When the reaction [C4H7O]* + Ru(tmm)(CO)3 → [C4H7O]Ru(tmm)(CO)2* + CO (Ru(tmm)(CO)3 = tricarbonyl(trimethylenemethane)ruthenium) at a full inhibitor layer of butanal (bound by butanal → C4H7O* + H*; 3.8 per nm²) on clean C54-TiSi₂(001) surface (cell footprint 1.57 nm²) is calculated with r2SCAN+rVV10 (remark: not checked against measurements; from a constrained structure, not a true saddle; the constraint may raise the top; the slab has a lower form), the ETS relative to the separated reactants is 1.67 eV and the activation energy Ea referenced to the adsorbed state is 2.33 eV.
When the reaction Mg-O + H2O → Mg-OH + H-O of one molecule with one Mg-O bond in amorphous CaMgSi2O6 (at one 1.97 Å bond picked as typical, with the attacked Mg bonded to 6 O, and the leaving O to 1 Si, 1 Mg and 1 Ca at angles of 101° and 129° to the bond) is calculated with r2SCAN+rVV10 (remark: barely checked against measurements; a learned potential made the glass; other bonds change too; probably about 0.2 eV too low, to judge by coupled cluster on molecules; the search is unsure in glasses with a metal; the attacked bond doesn't fully break), the energy of the transition state with respect to the separated reactants (free molecule and glass) is 0.26 eV.
We ran r2SCAN+rVV10 on the reaction Ru(tmm)(CO)3 → Ru(tmm)(CO)2* + CO (Ru(tmm)(CO)3 = tricarbonyl(trimethylenemethane)ruthenium) at a full inhibitor layer of bis(dimethylamino)dimethylsilane (bound by SiMe2(NMe2)2 + H* → SiC4H12N* + C2H7N; 1.9 per nm²), less one molecule per cell, on disordered RuO2 layer on Ru(0001), with 3.8 OH per nm² (a model of ruthenium's native oxide) (1.57 nm² cell) (remark: not checked against measurements; an unconfirmed saddle; one patch of a glass that a learned potential made) and found that its ETS relative to the separated reactants is 0.80 eV, its activation energy Ea referenced to the adsorbed state is 1.73 eV and its change in transition-state energy due to the inhibitor (inhibited − uninhibited, most favorable site on each) is 0.48 eV.
When the reaction [C4H12NSi]* + Zr(NMe2)4 → NMe2* + [C4H12NSi]Zr(NMe2)3* (Zr(NMe2)4 = tetrakis(dimethylamido)zirconium) at a full inhibitor layer of bis(dimethylamino)dimethylsilane (bound by SiMe2(NMe2)2 → SiC4H12N* + C2H6N*; 1.1 per nm²) on TiN (100), bare (cell footprint 1.78 nm²) is calculated with rev-vdW-DF2//r2SCAN+rVV10 (remark: not checked against measurements; a higher saddle may lie on the way; from a constrained structure, not a true saddle), the ETS relative to the separated reactants is 2.28 eV and the activation energy Ea referenced to the adsorbed state is 2.98 eV.
We ran optB88-vdW//r2SCAN+rVV10 on the reaction O-H* + HfCp2Cl2 → O-Hf(C5H5)2Cl* + HCl (HfCp2Cl2 = dichlorobis(cyclopentadienyl)hafnium) at a full inhibitor layer of bis(dimethylamino)dimethylsilane (bound by SiMe2(NMe2)2 + H* → SiC4H12N* + C2H7N; 2.1 per nm²) on a-SiO₂ (4.1 OH/nm²) (cell footprint 1.45 nm²) (remark: not checked against measurements; an unconfirmed saddle; one patch of a glass that a learned potential made; the slab has a lower form) and found that its ETS relative to the separated reactants is 0.67 eV, its activation energy Ea referenced to the adsorbed state is 1.83 eV and its change in transition-state energy due to the inhibitor (inhibited − uninhibited, most favorable site on each) is 1.20 eV.
When the reaction MoO2Cl2 → MoO2Cl* + Cl* at a full inhibitor layer of ethanol (bound by EtOH → C2H5O* + ½ H2; 4.2 per nm²) on clean Pt(111) (cell footprint 1.67 nm²) is calculated with optB88-vdW//r2SCAN+rVV10 (remark: not checked against measurements; the inhibitors move aside, over an unknown barrier; the reference layer relaxed to a lower form; the top may be a constrained point on the way into the layer), the ETS relative to the separated reactants is 0.29 eV and the change in transition-state energy due to the inhibitor (inhibited − uninhibited, most favorable site on each) is 1.40 eV.
We ran rev-vdW-DF2//r2SCAN+rVV10 on the reaction [C4H4N]* + HfCp(NMe2)3 → NMe2* + [C4H4N]Hf(C5H5)(NMe2)2* (HfCp(NMe2)3 = (cyclopentadienyl)tris(dimethylamido)hafnium) at a full inhibitor layer of pyrrole (bound by pyrrole → C4H4N* + ½ H2; 4.0 per nm²), less one molecule per cell, on bare Cu(111) (1.48 nm² cell) (remark: not checked against measurements; from a constrained structure, not a true saddle) and found that its ETS relative to the separated reactants is -0.08 eV and its activation energy Ea referenced to the adsorbed state is 0.88 eV.
We ran r2SCAN+rVV10 on the reaction N-H* + Ru(EtCp)2 → N-Ru(EtCp)* + EtCpH (Ru(EtCp)2 = bis(ethylcyclopentadienyl)ruthenium) at a full inhibitor layer of HCOOH (bound by HCOOH + NH2* → CHO2* + NH3; 4.3 per nm²), less one molecule per cell, on a-Si₃N₄ with 4.3 NH₂/nm² and 4.3 NH/nm² (cell footprint 1.16 nm²) (remark: not checked against measurements; an unconfirmed saddle; its edge-sharing tetrahedra may be unusually reactive; one patch of a glass that a learned potential made; the slab has a lower form) and found that its ETS relative to the separated reactants is 1.94 eV and its change in transition-state energy due to the inhibitor (inhibited − uninhibited, most favorable site on each) is 0.33 eV.
We ran r2SCAN+rVV10 on the reaction Mo(PhEt)2 → C16H19Mo* + H* (by C-H scission; Mo(PhEt)2 = bis(ethylbenzene)molybdenum) at a full inhibitor layer of butanethiol (bound by BuSH → C4H9S* + ½ H2; 5.9 per nm²) on clean Mo(110) (cell footprint 1.54 nm²) (remark: not checked against measurements; a structure isn't fully relaxed; from a constrained structure, not a true saddle; the inhibitors move aside, over an unknown barrier) and found that its ETS relative to the separated reactants is 4.23 eV and its change in transition-state energy due to the inhibitor (inhibited − uninhibited, most favorable site on each) is 7.76 eV.
We ran rev-vdW-DF2//r2SCAN+rVV10 on the reaction [C4H4N]* + HfCl4 → Cl* + [C4H4N]HfCl3 at a full inhibitor layer of pyrrole (bound by pyrrole + OH* → C4H4N* + H2O; 3.3 per nm²), less one molecule per cell, on amorphous HfO2 with 6.7 OH per nm² (1.19 nm² cell) (remark: not checked against measurements; from a constrained structure, not a true saddle; one patch of a glass that a learned potential made; the products lie above the transition state) and found that its ETS relative to the separated reactants is -0.68 eV.
We ran optB88-vdW//r2SCAN+rVV10 on the reaction AlMe3 → AlMe2* + Me* (AlMe3 = trimethylaluminium) at a full inhibitor layer of (dimethylamino)trimethylsilane (bound by SiMe3(NMe2) + H* → SiC3H9* + C2H7N; 2.7 per nm²), less one molecule per cell, on a-Al₂O₃ (7.2 OH/nm²) (cell footprint 1.11 nm²) (remark: not checked against measurements; from a constrained structure, not a true saddle; one patch of a glass that a learned potential made; the slab has a lower form) and found that its ETS relative to the separated reactants is 0.21 eV, its activation energy Ea referenced to the adsorbed state is 2.05 eV and its change in transition-state energy due to the inhibitor (inhibited − uninhibited, most favorable site on each) is 1.39 eV.
We ran r2SCAN+rVV10 on the reaction [C2H5S]* + Ru(EtCp)2 → EtCp* + [C2H5S]Ru(EtCp) (Ru(EtCp)2 = bis(ethylcyclopentadienyl)ruthenium) at a full inhibitor layer of diethyl sulfide (bound by Et2S → C2H5S* + C2H5*; 2.5 per nm²) on clean Ru(0001) (cell footprint 1.57 nm²) (remark: not checked against measurements; from a constrained structure, not a true saddle) and found that its ETS relative to the separated reactants is 1.59 eV and its activation energy Ea referenced to the adsorbed state is 2.39 eV.
We ran r2SCAN+rVV10 on the reaction MoOCl4 → MoOCl3* + Cl* (opening one of the surface's Si-Si bonds) on Si(100)-(2×1), with one H on each dimer atom (1.18 nm² cell) (remark: this method missed its lab check on barriers; a higher saddle may lie on the way; a spin crossing wasn't calculated; from a constrained structure, not a true saddle; its electronic state is in doubt; the path was followed in a higher electronic state) and found that its ETS relative to the separated reactants is -1.60 eV.
When the reaction Si-O + H2 → Si-H + H-O of one molecule with one Si-O bond in borophosphosilicate glass with three B and two P to 14 Si (modelled as Si28B6P4O75) (at one 1.62 Å bond picked for a low product, with the attacked Si bonded to 4 O, and the leaving O to 1 B and 1 Si at an angle of 121° to the bond) is calculated with r2SCAN+rVV10 (remark: barely checked against measurements; the glass is a bond-switching model; other bonds change too; probably about 0.2 eV too low, to judge by coupled cluster on molecules; includes a lasting rearrangement of the glass), the energy of the transition state with respect to the separated reactants (free molecule and glass) is 2.29 eV.
When the reaction MoCl5 → MoCl4* + Cl* at a full inhibitor layer of butylphosphonic acid (bound by BuPO3H2 → PC4H10O3* + ½ H2; 5.4 per nm²) on clean W(110) (cell footprint 1.48 nm²) is calculated with r2SCAN+rVV10 (remark: not checked against measurements; an unconfirmed saddle), the ETS relative to the separated reactants is -1.02 eV and the change in transition-state energy due to the inhibitor (inhibited − uninhibited, most favorable site on each) is 5.74 eV.
When the reaction Si-CH3 + HCl → Si-Cl + CH4 of one molecule with one Si-CH3 bond in porous organosilica glass (SiCOH) with Me/Si = 2/3 (simulation cell: Si₂₇C₁₈O₄₅H₅₄) (minimum from a search over such bonds) is calculated with rev-vdW-DF2 on r2SCAN+rVV10 geometries (remark: barely checked against measurements; the glass is a bond-switching model; probably about 0.2 eV too low, to judge by coupled cluster on molecules), the energy of the transition state with respect to the separated reactants (free molecule and glass) is 1.43 eV.